Computed values

Calculations on a Zn atom (bonded to 4 O; 3.82 Å from the defect) at an O vacancy (charge 0; the missing O was bonded to 2 In, 1 Ga and 1 Zn; nearest metals In at 1.5 Å, In at 1.7 Å, Ga at 2.3 Å, Zn at 2.9 Å and Ga at 3.4 Å) in In-Ga-Zn oxide (amorphous, 3:1:2 metal atomic ratio) with r2SCAN (remark: not checked against measurements; a learned potential made the glass; includes a lasting rearrangement of the glass; with the core hole its sign may differ) yield an initial-state Zn 1s binding-energy shift (relative to its element's mean in the defect-free film) of 0.02 eV and an initial-state Zn 1s binding-energy shift (relative to the same atom without the defect) of 0.50 eV.